{"formula": "O DB with two Hf back bonds near the amorphous HfO2/monolayer WS2 interface", "case": "1.2 angstroms inside the HfO2 (amorphous) from interface 1", "xc": "r2SCAN+rVV10", "remark": "one site in one model; shallow levels aren't counted", "stable net charge for a Fermi energy anywhere between the band edges of the WS2 monolayer [e]": -1}